DFT results

When a surface Ni atom (bonded to 6 Al and 4 Ni, and to W of the adsorbate; 0.2 Å below the adsorbate-free surface's top heavy atom) beside reacted WF6 (split into F5W (on Al and Ni) and F (on Al)) on pristine NiAl (110) facet (θ = 1.08 nm⁻²) is calculated with r²SCAN on r²SCAN+rVV10 geometries (remark: other products may be lower), the Q_Bader of Ni (ground state) is -1.73 e and the Ni Bader charge (core-hole state, incl. hole charge) is -1.08 e.

When a surface Ni atom (bonded to 4 Si, and to Se of the adsorbate; 0.1 Å above the adsorbate-free surface's top heavy atom) beside reacted H2Se (split into Se (on Ni and Si) and 2 × H (on Si)) on pristine NiSi(010) in the Pnma setting with b as the smallest lattice parameter (θ = 0.89 nm⁻²) is calculated with r²SCAN on r²SCAN+rVV10 geometries (remark: the thin slab distorts; the surface is metastable, as it has a lower form; other products may be lower), the Q_Bader of Ni (ground state) is -0.37 e and the Ni Bader charge (core-hole state, incl. hole charge) is -0.02 e.